Computed values

When the second transition state in the aqueous cleavage of the Si-O bond of Si(OH)2F-OSiH3 (a cluster model of SiO2) by OH⁻ with N(CH3)4⁺ (3 further explicit waters, etchant at 1 mol/L, its parts already together, associative path; at this point: Si-O breaks) is calculated with ωB97M-V/SMD//B3LYP-D4, the Si-O Wiberg bond order (bond to the leaving group) is 0.21, the net atomic charge of the silicon centre from intrinsic atomic orbitals is 1.93 e and the IAO atomic charge on the departing O atom is -1.06 e. We ran scalar-relativistic ωB97M-V on a free pair of neutral manganese and osmium atoms (lowest electronic state found, spin-unrestricted) (remark: unlike r2SCAN's) and found that its net number of unpaired spins at a separation of 2 Å is 7. When ZrO2 + 6.25 at.% Y (cation basis), orthorhombic Pbca, antipolar, with 1.56% of O sites empty to balance the dopant charge (clamped to the polar phase's (001) plane at -3% biaxial strain, in its own lowest orientation, one quasi-random Zr30Y2O63 cell) is calculated with PBEsol (remark: not checked against measurements), the calculated electronic band gap (counting any defect levels) is 3.43 eV. We ran optB88-vdW//rev-vdW-DF2 on the reaction RuCp2* + O* → Ru(cyclo[CCHCHCHCH])(Cp)* + OH* on Ru(0001) precovered with 10.1 O per nm² (1.59 nm² cell) (remark: the same calculation in rev-vdW-DF2 missed its lab check on clean surfaces' barriers; includes a transfer of charge that depends on the cell, and is probably overstated) and found that its ETS − EIS, with the reactants adsorbed separately as the initial state is 1.22 eV. We ran HSE06 ΔSCF on r2SCAN+rVV10 geometries on an F atom (bonded to Zr of the surface; F-surface Zr 1.99 Å; one of 2 alike) of reacted NF3 (split into NO (with O from the slab, with no bond to the surface) and 3 × F (on Zr)) on hydroxylated m-ZrO2(-111) at a bridging OH coverage of 4.5 nm⁻² (coverage 0.75 per nm²) (remark: its lab check passed, but had no case like this; other products may be lower) and found that its F 1s core-level binding energy (CLBE, from the surface's pre-adsorption vacuum level, aligned to one measured peak) is 688.49 eV. When an In atom (bonded to 6 O at 2.14 to 2.29 Å) in amorphous In-Zn oxide (In:Zn = 5:1) (defect-free, quenched sample 1) is calculated with LAK on r2SCAN geometries (remark: such values missed their lab check, which had only other elements; a learned potential made the glass), the ¹¹⁵In C_Q is 208 MHz. When Mg+Hf co-substituted rocksalt GaN (cation-site fractions: 25% Mg, 25% Hf) (stress-free, one quasi-random Ga24Mg12Hf12N48 cell) is calculated with HSE06 on r2SCAN+rVV10 geometries (remark: not checked against measurements), the ΔEv relative to wurtzite (anion alignment) is -0.14 eV and the CBO with respect to the wurtzite phase (anion-aligned, positive if higher than in wurtzite) is 0.00 eV. We ran HSE06-D3(BJ)//r2SCAN+rVV10 on the reaction [C2H5S]* + HfCl4 → Cl* + [C2H5S]HfCl3 at a full inhibitor layer of ethanethiol (bound by EtSH + OH* → C2H5S* + H2O; 3.3 per nm²) on a-HfO2 (6.7 OH/nm²) (1.19 nm² cell) (remark: not checked against measurements; from a constrained structure, not a true saddle; one patch of a glass that a learned potential made; the constraint may raise the top; the products lie above the transition state) and found that its transition-state energy relative to the separated reactants is -0.75 eV. We ran ωB97M-V/SMD//B3LYP-D4 with no outer waters on the aqueous conversion of [Zn(C2H7NO)(H2O)4]²⁺ (octahedral, singlet, ligand bound by 1 alcohol OH and 1 amine N, protonated at coordinated alcohol O) to [Zn(C2H7NO)(H2O)5]²⁺ (octahedral, singlet, ligand bound by 1 amine N, protonated at alcohol O) (balanced by liquid water; ligand, in any protonation state: ethanolamine) (remark: not checked against measurements) and found that its standard-state Gibbs free energy change (25 °C) is 20.4 kJ/mol. When a W–F defect pair (W_In–F_i) in InGaZnO4 (space group #10) (with its cations ordered, in its lowest form at each charge) is calculated with HSE06 (remark: not checked against measurements), the lowest principal value of the defect elastic dipole, q = +2, Fermi energy at the valence-band maximum (expansion positive) is 4.8 eV, the middle of the three eigenvalues of the elastic dipole P, charge state q = +2, Fermi level pinned at the VBM, P > 0 for expansion is 9.4 eV and the elastic dipole tensor, max. principal value (q = +2, EF at VBM, > 0 for expansion) is 18.1 eV. When the bimolecular gas-phase abstraction step CH3 + Al(CH3)2Cl → CH3Cl + Al(CH3)2 is calculated with transition-state theory with Eckart tunneling on ωB97M-V//ωB97X-D3(BJ), the log₁₀ of the second-order rate constant (cm³ molecule⁻¹ s⁻¹) in the infinite-pressure limit at 100 °C is -35.6, the log₁₀ of the second-order rate constant (cm³ molecule⁻¹ s⁻¹) in the infinite-pressure limit at 200 °C is -30.7, the log₁₀ of the second-order rate constant (cm³ molecule⁻¹ s⁻¹) in the infinite-pressure limit at 300 °C is -27.6 and the log₁₀ of the second-order rate constant (cm³ molecule⁻¹ s⁻¹) in the infinite-pressure limit at 400 °C is -25.4. When an O atom (bonded to 2 Ga and 1 Zn; 3.62 Å from the defect) at an O vacancy (charge +2; the missing O was bonded to 1 Ga and 3 Zn; nearest metals Zn at 2.1 Å, Zn at 2.2 Å, Zn at 2.3 Å, Ga at 2.4 Å and Zn at 3.5 Å) in amorphous Ga-Zn-O with Ga:Zn = 1:5 is calculated with LAK on r2SCAN geometries (remark: such values missed their lab check; a learned potential made the glass; includes a lasting rearrangement of the glass), the oxygen-17 quadrupolar coupling C_Q is 3.76 MHz. When a reaction intermediate of ScCl3 + Al(CH3)3 → Sc(CH3)Cl2 + Al(CH3)2Cl (ligand exchange, gas phase) (singlet, with both the old and the new bonds) is calculated with ωB97M-V//ωB97X-D3(BJ) (remark: not checked against measurements), the enthalpy change from the free reactants at 298 K is -141.1 kJ/mol. We ran TASK on r2SCAN+rVV10 geometries on 2H-MoS2 (P63/mmc) with V on 12.5% of the Mo sites (2.3×10²¹ cm⁻³) (bulk layered crystal, periodic array of neutral dopants, at the undoped r2SCAN+rVV10 lattice, no spin-orbit coupling) (remark: not checked against measurements) and found that its mean energy of the V d level in the valence band (above the valence band edge) is -0.960 eV, its bottom of the V d level in the valence band (above the valence band edge) is -1.32 eV, its top of the V d level in the valence band (above the valence band edge) is -0.510 eV, its filling of the V d level in the valence band is 82 % and its share on V of the V d level in the valence band is 29 %. When the reaction CH2C(CH2)OH* → CH2C(CH)OH* + H* on Ni(111) is calculated with harmonic transition-state theory on RPBE//rev-vdW-DF2, the log10(kf/s⁻¹) at 200 °C is 8.2, the log10(kf/s⁻¹) at 300 °C is 9.0, the log10(kf/s⁻¹) at 400 °C is 9.7 and the log10 kb (s⁻¹ per site, unit coverages) at 300 °C is 7.9. When the reaction O-H* + SiMe2Cl2 → O-SiMe2Cl* + HCl (SiMe2Cl2 = dichlorodimethylsilane) on methylated amorphous SiO2 (a model of SiOCH), with 2.8 Si-CH3 and 1.4 OH per nm² (1.45 nm² cell, gas at 10 Pa) is calculated with transition-state theory on rev-vdW-DF2//r2SCAN+rVV10 (remark: this method missed its lab check on sticking probabilities; one patch of a glass that a learned potential made; the slab may have a lower form), the Arrhenius activation energy at 250 °C, relative to the adsorbed state is 1.10 eV, the log k (base 10, k in s⁻¹) for the surface reaction from the adsorbed state at 250 °C is 1.0, the base-10 logarithm of the reverse rate coefficient in s⁻¹ at 250 °C is -0.7 and the lg of the reactive collision probability at the surface at 250 °C is -11.0. We ran r2SCAN on HSE06 geometries on P on O's site in beta-Ga2O3 (space group C2/m) (charge 0, spin 1/2, on the O site with 3 Ga at a mean 1.91 Å, about Cs symmetry, nucleus: Ga with 6 O at 1.94 to 2.08 Å, 4.51 Å from the atom with the most spin, mean of 2 alike) (remark: this charge is never the stable one; the isotropic part lacks core polarization; in a test radical the isotropic part was over 25% off the all-electron value) and found that its isotropic hyperfine parameter a(⁶⁹Ga) is 21.9 MHz and its Ga-69 dipolar hyperfine constant A_dip (A∥ = A_iso + 2A_dip) is 2.00 MHz. When a Si atom occupying an Al lattice site in AlN (in its lowest form at each charge) is calculated with HSE06 (remark: not checked against measurements), the charge-state +1 relaxation volume, Fermi level pinned to the valence band edge is -3.4 Å3, the charge-state +1 relaxation volume, Fermi level pinned to the conduction band edge is 3.6 Å3, the ∂E^f/∂ε_biax, (001) plane, tensile ε > 0, q = +1, EF = VBM is 176 meV/% and the dE_f/dε (uniaxial stress ∥ [100], tensile ε > 0, q = +1, EF = E_VBM) is 62 meV/%. When gaseous AlEt2 (name: diethylaluminium) is calculated with binary-encounter-Bethe (BEB) theory on Hartree-Fock orbitals with an ωB97M-V threshold (remark: not checked against measurements), the Maxwellian electron-impact ionization rate coefficient at Te = 2 eV is 1.1e-15 m³/s, the Maxwellian electron-impact ionization rate coefficient at Te = 3 eV is 5.6e-15 m³/s, the Maxwellian electron-impact ionization rate coefficient at Te = 5 eV is 2.7e-14 m³/s and the Maxwellian electron-impact ionization rate coefficient at Te = 10 eV is 1.2e-13 m³/s. When the gas-phase dissociative electron attachment e⁻ + Rh(hfac)(CO) → Rh(CO) + hfac⁻ (hfac: hexafluoroacetylacetonato) is calculated with PBE0-D3(BJ)//ωB97X-D3(BJ) (remark: not checked against measurements), the 0 K thermochemical limit for the reaction is -0.31 eV. When the gas-phase dissociative electron attachment e⁻ + TaCl4(OtBu) → TaCl3(OtBu) + Cl⁻ is calculated with ωB97M-V//ωB97X-D3(BJ) (remark: not checked against measurements), the 0 K thermochemical limit for the reaction is 0.27 eV. We ran B2GP-PLYP-D3(BJ)//ωB97X-D3(BJ) on the gas-phase dissociation HfCp2Br → HfCp2 + Br (remark: not checked against measurements; a ground state's spin is unsure) and found that its D_0 is 4.91 eV. When an O atom (bonded to 2 Si at 1.62 to 1.64 Å with an angle of 131°; 3.9 Å from the defect's centre; 1.7 Å into the Si from the interface) at a regular Si-Si bond with added H (charge 0; spin moment 1 μB; 0.5 Å into the Si from the interface) in a stack of SiO2/Si(001) (model 3) is calculated with PBEsol ΔSCF on HSE06 geometries (remark: atoms' shifts narrowly missed their lab check; one small model of the interface; the passivant doesn't stay bonded at the defect; the named bond stays whole, and another breaks), the initial-state component of the O 1s CLS vs. the same atom in the defect-free cell is 0.03 eV and the final-state term of ΔEB(O 1s) relative to the same atom in the defect-free model is -0.01 eV. We ran ωB97M-V on the gas-phase reaction Zr(MeCp)(OiPr)3 → Zr(MeCp)H(OiPr)2 + Me2CO and found that its absolute wavenumber of the transition state's imaginary normal mode is 123 cm-1, its dTS(C-H), breaking bond is 2.079 Å, its dTS(Zr-O), breaking bond is 2.362 Å and its Zr-H distance of the forming bond at the TS is 1.912 Å.